Calculated properties

LDA predicts that Pt substituting for Ag in PdAg3 in P63/mmc (1 in 18) has a near-Fermi-level density of states (DOS, window half-width ≈ 0.4 eV) of 0.350 states/eV per atom.
r2SCAN predicts that the neutral oxygen interstitial (Oᵢ) in Y₆AsSe₅ in C2/m (supercell of 36 atoms) has a near-Fermi-level density of states (DOS, window half-width ≈ 0.4 eV) of 0.383 states/eV per atom.
TASK predicts that Fe2Pd5 in P-1 has a near-Fermi-level density of states (DOS, window half-width ≈ 0.4 eV) of 0.586 states/eV per atom, a spin polarization around the Fermi energy of -60.58 % and a maximum spin magnetic moment on a single atom of 3.585 μ_B.
LDA predicts that a phosphorus atom occupying a nitrogen lattice site (P_N) in Hf₆InN in R-3 (1 of 4 replaced) has a near-Fermi-level density of states (DOS, window half-width ≈ 0.4 eV) of 0.885 states/eV per atom.
OFR2 gives a nickel atom occupying a rhodium lattice site (Ni_Rh) (next to 4 Mg, 6 Rh and 4 Ti) in MgTi₂Rh₃ in P4/mmm (1 of 12 replaced) a near-Fermi-level density of states (DOS, window half-width ≈ 0.4 eV) of 0.817 states/eV per atom.
HISS predicts that a ruthenium atom occupying a copper lattice site (Ru_Cu) in triclinic CuWO₄ in P-1 (1 of 4 replaced) (remark: not the ground state; doubtful: the cell isn't fully relaxed) has a near-Fermi-level density of states (DOS, window half-width ≈ 0.4 eV) of 0.002 states/eV per atom, a net μ_spin per cell of 3 μ_B and a maximum spin magnetic moment on a single atom of 0.832 μ_B.
PBEsol gives Pt₈Ga in I4/mmm a near-Fermi-level density of states (DOS, window half-width ≈ 0.4 eV) of 0.955 states/eV per atom.
r2SCAN predicts that a neutral missing hafnium atom (v_Hf) (site 1 of 2) in ScHf₂TaC₄ in P2/m (supercell of 32 atoms) has a near-Fermi-level density of states (DOS, window half-width ≈ 0.4 eV) of 0.266 states/eV per atom.
PBEsol predicts that Ga substituting for B (site 1 of 3) in Nb2B3 in C2/c (1 in 30) has a near-Fermi-level density of states (DOS, window half-width ≈ 0.4 eV) of 0.286 states/eV per atom.
HSE06 gives Ni substituting for Cu in Au4CuSn3 in P-6m2 (1 in 4) a near-Fermi-level density of states (DOS, window half-width ≈ 0.4 eV) of 0.368 states/eV per atom.
r2SCAN gives a platinum atom occupying a gold lattice site (Pt_Au) in A15 Ta₃Au in Pm-3n (1 of 8 replaced) a near-Fermi-level density of states (DOS, window half-width ≈ 0.4 eV) of 1.040 states/eV per atom.
LDA predicts that a neutral selenium-on-tin antisite defect (Se_Sn) (site 4 of 4) in Sn₄S₆SeTe in P3m1 (supercell of 36 atoms) has a near-Fermi-level density of states (DOS, window half-width ≈ 0.4 eV) of 0.184 states/eV per atom.
r2SCAN gives a gallium atom occupying a germanium lattice site (Ga_Ge) (next to 3 Ir and 6 Mg) in MgIrGe in P-62m (1 of 9 replaced) a near-Fermi-level density of states (DOS, window half-width ≈ 0.4 eV) of 0.308 states/eV per atom.
r2SCAN+SOC predicts that a scandium atom occupying a niobium lattice site (Sc_Nb) in NbMo₇ in R-3m (1 of 4 replaced) has a near-Fermi-level density of states (DOS, window half-width ≈ 0.4 eV) of 0.498 states/eV per atom.
HISS gives a neutral Ge vacancy (site 1 of 2) in Pt2GeSi in Pmc21 (32-atom cell) a near-Fermi-level density of states (DOS, window half-width ≈ 0.4 eV) of 0.194 states/eV per atom.
PBEsol gives a germanium atom occupying a carbon lattice site (Ge_C) in TaMoC₂ in P-3m1 (1 of 18 replaced) a near-Fermi-level density of states (DOS, window half-width ≈ 0.4 eV) of 0.538 states/eV per atom.
vdW-DF3-opt2 predicts that a gallium atom occupying an aluminum lattice site (Ga_Al) (next to 6 Al, 3 Co, 4 Ir and 1 Rh) in Ir₂RhCoAl₄ in R-3m (1 of 16 replaced) has a near-Fermi-level density of states (DOS, window half-width ≈ 0.4 eV) of 0.383 states/eV per atom.
HSE06 gives an indium atom occupying an aluminum lattice site (In_Al) in Sr₃Al₂Sn₄ in C2/m (1 of 6 replaced) a near-Fermi-level density of states (DOS, window half-width ≈ 0.4 eV) of 0.134 states/eV per atom.
r2SCAN-L gives a nickel atom occupying a silicon lattice site (Ni_Si) in Hf₅Si₃ in P6₃/mcm (1 of 12 replaced) a near-Fermi-level density of states (DOS, window half-width ≈ 0.4 eV) of 0.564 states/eV per atom.
PBEsol gives Sr2Mg5In3 in P-4m2 a near-Fermi-level density of states (DOS, window half-width ≈ 0.4 eV) of 0.473 states/eV per atom.
HSE06 gives Ba6Ag5Ga in C2/m a near-Fermi-level density of states (DOS, window half-width ≈ 0.4 eV) of 0.695 states/eV per atom.
HSE06 predicts that a neutral rhodium-on-aluminum antisite defect (Rh_Al) in Ca₂RhAl₃ in R-3m (supercell of 24 atoms) has a near-Fermi-level density of states (DOS, window half-width ≈ 0.4 eV) of 0.434 states/eV per atom.
r2SCAN+SOC predicts that a silicon atom occupying an arsenic lattice site (Si_As) in CaPd₂PAs in I4mm (1 of 9 replaced) has a near-Fermi-level density of states (DOS, window half-width ≈ 0.4 eV) of 0.385 states/eV per atom.
HSE06 gives Hf₆PdGa₂ in P-62m a near-Fermi-level density of states (DOS, window half-width ≈ 0.4 eV) of 0.613 states/eV per atom.
r2SCAN+SOC predicts that a neutral niobium-on-platinum antisite defect (Nb_Pt) in Nb₄Pt in Fmmm (supercell of 35 atoms) has a near-Fermi-level density of states (DOS, window half-width ≈ 0.4 eV) of 0.960 states/eV per atom.
rMS-RPBEl predicts that In substituting for Pd in ScPd in Pm-3m (1 in 16) has a near-Fermi-level density of states (DOS, window half-width ≈ 0.4 eV) of 0.632 states/eV per atom.
HSE12s gives the neutral magnesium self-interstitial (Mgᵢ) in MgNiSi in P4/nmm (supercell of 48 atoms) (remark: doubtful: a label or description may not fit the structure that was computed) a near-Fermi-level density of states (DOS, window half-width ≈ 0.4 eV) of 0.353 states/eV per atom.
HSE06 predicts that Au substituting for Ag (next to 1 Ag and 11 Pt) in Pt13Ag3 in Amm2 (1 in 6) has a near-Fermi-level density of states (DOS, window half-width ≈ 0.4 eV) of 0.859 states/eV per atom.
r2SCAN predicts that Sn substituting for Ge (6-fold site) in ZrRh6Ge4 in P-6m2 (12.5% Sn) has a near-Fermi-level density of states (DOS, window half-width ≈ 0.4 eV) of 0.447 states/eV per atom.
r2SCAN gives Ge substituting for As in BaCu6As2 in P4/mmm (25% Ge) a near-Fermi-level density of states (DOS, window half-width ≈ 0.4 eV) of 0.325 states/eV per atom.
r2SCAN+SOC predicts that an arsenic atom occupying a phosphorus lattice site (As_P) in Ti₄CP₂N in P-3m1 (1 of 8 replaced) has a near-Fermi-level density of states (DOS, window half-width ≈ 0.4 eV) of 0.415 states/eV per atom.
PBEsol gives a neutral Pd interstitial in Pd3AuSn2Sb6 in R-3 (24-atom cell) a near-Fermi-level density of states (DOS, window half-width ≈ 0.4 eV) of 0.416 states/eV per atom.